{"compound": "LaSi2NbO8", "space_group": "I-4m2", "method": "DFT (PBE)", "formation energy [eV/atom]": -2.8}
{"compound": "monoclinic Ga2S3", "space_group": "Cc", "system": "(010) surface, 9.8 Å film", "method": "AM05", "calculated electronic band gap [eV]": 1.9, "expt.": "bulk Ga2S3 (Cc): band gap 2.8 eV"}
{"compound": "Mg₄O₅Zn", "space_group": "I4/m", "system": "(110) surface plane, 9.4 Å slab", "method": "DFT (PBE)", "remark": "doubtful: it includes the strain energy of another functional's geometry", "surface energy [J m-2]": 1.6}
{"compound": "B4SbP3", "space_group": "P-43m", "system": "neutral P vacancy, 32-atom cell", "method": "HSE06 hybrid DFT", "remark": "doubtful", "total spin moment ms of the cell [μ_B]": 0.500, "maximum atom-resolved spin moment [μ_B]": 0.047}
{"compound": "Mo₂NbTi", "space_group": "C2/m", "method": "DFT (PBE)", "near-Fermi-level density of states (DOS, window half-width ≈ 0.4 eV) [states/eV per atom]": 1.038}
{"compound": "AlNZr₂ MAX phase", "system": "neutral H interstitial (Hᵢ), 32-atom supercell, referenced to the pure elements", "method": "r2SCAN meta-GGA", "remark": "doubtful: it includes the strain energy of another functional's geometry", "formation energy E_f [eV]": -0.1}
{"compound": "N₈TaW₇", "space_group": "Pm", "system": "neutral N-site vacancy (VN) (site 8 of 8), 32-atom supercell, referenced to the pure elements", "method": "r2SCAN meta-GGA", "formation energy E_f [eV]": 0.5}
{"compound": "Hg₂SSe", "space_group": "P3m1", "method": "DFT (PBEsol)", "GH [GPa]": 14.42, "Hill Young's modulus EH [GPa]": 39.83, "second-order elastic constant C11 [GPa]": 75.96, "second-order elastic constant C12 [GPa]": 48.72, "second-order elastic constant C13 [GPa]": 40.63, "second-order elastic constant C33 [GPa]": 88.74}